Computed values

| Crystal | Space group | System | Method | Result |
|---|---|---|---|---|
| Fe5B2Si | Fmmm | germanium on the silicon site, 1 out of 4 | optB88-vdW | near-Fermi-level density of states (DOS, window half-width ≈ 0.4 eV) 0.945 states/eV per atom; near-E_F spin polarization -40.61 %; M_tot per cell 29.95 Bohr magnetons; maximum local spin moment 1.831 Bohr magnetons |
| L10 IrNb | - | silver on the iridium site, 1 out of 16 | DFT-r2SCAN | near-Fermi-level density of states (DOS, window half-width ≈ 0.4 eV) 0.734 states/eV per atom |
| Heusler AlCo2Ti | Fm-3m | rhodium on the cobalt site, 1 out of 16 | DFT-PBEsol | near-Fermi-level density of states (DOS, window half-width ≈ 0.4 eV) 0.570 states/eV per atom; near-E_F spin polarization 37.98 %; M_tot per cell 7.744 Bohr magnetons; maximum local spin moment 0.626 Bohr magnetons |
| Ga3InZn4Ca2 | P-4m2 | - | r2SCAN+D3(BJ) | near-Fermi-level density of states (DOS, window half-width ≈ 0.4 eV) 0.313 states/eV per atom |